Computed values

1. trigonal GdYbAl<sub>2</sub>O<sub>6</sub> (P-3m1), at 10 GPa: HSE06 (remark: 4f moments left out) magnetic moment 0.70 μB per atom
2. FePS3 (C2/m): vdW-DF-C09 (remark: not the ground state) magnetic moment 0.00 μB per atom